Computed values

| Compound | Symmetry | Case | Functional | E_vac − E_F [eV] |
|---|---|---|---|---|
| VMoSi | - | (10-10) slab, slab thickness of about 12 Å, indexed in the ordered cell, V atoms nearest the surface replaced with Nb | HSE12 | 4.69 |
| Ti2Sn3S6Se4 | C2/m | sheet, 1 layer | HSE06+D3(BJ) | 6.15 |
| Ag5Sn | Cmmm | (010) surface, 18.1 Å thick film | r2SCAN meta-GGA | 4.16 |
| ScPdP | Pnma | (001) surface, 14.9 Å thick film | r2SCAN meta-GGA | 3.02 |